- gas-phase addition of Si2H6 to MoO2Cl2 to form MoO(SiH3O)(SiH3)Cl2: ωB97X-D3(BJ) molar activation entropy from infinitely separated reactants along the singlet reaction path at 1 bar and 298 K -171.8 J/(mol K), zero-point energy correction to the activation enthalpy from separated reactants (singlet pathway) 8.9 kJ mol⁻¹
- gas-phase reaction Ru(C2H5)Cp(CO)2 + Si(NH2)4 → Ru(NH2)Cp(CO)2 + Si(NH2)3(CH2CH3), second reactant: a molecular model of an amino group; surface modeled: silicon nitride: ωB97X-D3(BJ) (remark: another of the model's groups binds in the highest saddle, which may lie too low) molar activation entropy from infinitely separated reactants along the singlet reaction path at 1 bar and 298 K -215.1 J/(mol K), zero-point energy correction to the activation enthalpy from separated reactants (singlet pathway) 12.5 kJ mol⁻¹
- gas-phase abstraction Ir(acac)(CO)2 + Cl → Ir(CH3C(O)CHC(CH2)O)(CO)2 + HCl, acac: acetylacetonate: ωB97X-D3(BJ) doublet TS entropy relative to isolated reactants (T = 298 K, p = 1 bar) -110.4 J/(mol K), zero-point vibrational energy contribution to the enthalpy of activation from separated reactants along the doublet path -18.4 kJ mol⁻¹
- SiH3N(CH3)2 + SiH4 → CH3N(CH3)SiH2SiH3 + H2 (silylation, gas phase): ωB97X-D3(BJ) molar activation entropy from infinitely separated reactants along the singlet reaction path at 1 bar and 298 K -151.7 J/(mol K), zero-point energy correction to the activation enthalpy from separated reactants (singlet pathway) 3.2 kJ mol⁻¹
- the gas-phase reaction Hf(CH3O)(MeCp)2(CH3) + Si(NH2)4 → Hf(NHSi(NH2)3)(CH3O)(MeCp)(CH3) + MeCpH, second reactant: a molecular model of an amino group; surface modeled: silicon nitride; MeCpH: 1-methylcyclopentadiene: ωB97X-D3(BJ) (remark: another of the model's groups binds in the highest saddle, which may lie too low) molar activation entropy from infinitely separated reactants along the singlet reaction path at 1 bar and 298 K -202.0 J/(mol K), zero-point energy correction to the activation enthalpy from separated reactants (singlet pathway) -6.3 kJ mol⁻¹
- gas-phase abstraction Ru(dmpd)2 + OH → Ru(CH3C(CH2)CHC(CH2)CH2)(dmpd) + H2O, dmpd: 2,4-dimethylpentadienyl: ωB97X-D3(BJ) doublet TS entropy relative to isolated reactants (T = 298 K, p = 1 bar) -132.9 J/(mol K), zero-point vibrational energy contribution to the enthalpy of activation from separated reactants along the doublet path -5.8 kJ mol⁻¹
- the gas-phase protolysis MoO2Cl2 + HN(CH3)2 → MoO2(N(CH3)2)Cl + HCl: ωB97X-D3(BJ) molar activation entropy from infinitely separated reactants along the singlet reaction path at 1 bar and 298 K -162.7 J/(mol K), zero-point energy correction to the activation enthalpy from separated reactants (singlet pathway) -11.4 kJ mol⁻¹
- the gas-phase reaction Al(CH3CH(CH3)O)(CH3)2 + Si(OH)2(OSiH3)2 → Al(OSi(OH)(OSiH3)2)(CH3CH(CH3)O)(CH3) + CH4, second reactant: a molecular model of a geminal silanol; surface modeled: silica: ωB97X-D3(BJ) molar activation entropy from infinitely separated reactants along the singlet reaction path at 1 bar and 298 K -245.0 J/(mol K), zero-point energy correction to the activation enthalpy from separated reactants (singlet pathway) 1.3 kJ mol⁻¹
- the gas-phase ligand exchange Si(CH3)4 + SiH2Cl2 → SiCl(CH3)3 + SiH2ClCH3: ωB97X-D3(BJ) molar activation entropy from infinitely separated reactants along the singlet reaction path at 1 bar and 298 K -174.4 J/(mol K), zero-point energy correction to the activation enthalpy from separated reactants (singlet pathway) 8.4 kJ mol⁻¹
- the gas-phase ligand exchange Ru(C2H5)Cp(CO)2 + SiH2Cl2 → RuCpCl(CO)2 + SiH2ClCH2CH3: ωB97X-D3(BJ) molar activation entropy from infinitely separated reactants along the singlet reaction path at 1 bar and 298 K -177.5 J/(mol K), zero-point energy correction to the activation enthalpy from separated reactants (singlet pathway) 0.8 kJ mol⁻¹
- gas-phase oxidative addition MoCp(CO)(NO) + SiH2Cl2 → Mo(SiH2Cl)CpCl(CO)(NO): ωB97X-D3(BJ) (ωB97X-V for some structures) molar activation entropy from infinitely separated reactants along the singlet reaction path at 1 bar and 298 K -193.5 J/(mol K), zero-point energy correction to the activation enthalpy from separated reactants (singlet pathway) 4.9 kJ mol⁻¹
- the gas-phase silylation SiF4 + SiH4 → SiH3SiF3 + HF: ωB97X-D3(BJ) molar activation entropy from infinitely separated reactants along the singlet reaction path at 1 bar and 298 K -123.9 J/(mol K), zero-point energy correction to the activation enthalpy from separated reactants (singlet pathway) -1.8 kJ mol⁻¹